DFT results

At the r²SCAN level, a Si dangling bond (backed by two Si and one O) with added H near the interface of SiO2 on Si(001) (model 3) (distance from interface 2 into the Si: 0.8 Å) (remark: one site in one model; a lower structure may be missing; the same calculation in HSE06 missed its lab check) shows a binding energy (positive if bound) relative to interstitial H 8.3 Å into the Si (Fermi level at the VBM of Si) of 1.82 eV, a binding energy (positive if bound) relative to interstitial H 8.3 Å into the Si (Fermi level at mid-gap of Si) of 2.48 eV and a binding energy (positive if bound) relative to interstitial H 8.3 Å into the Si (Fermi level at the CBM of Si) of 2.43 eV.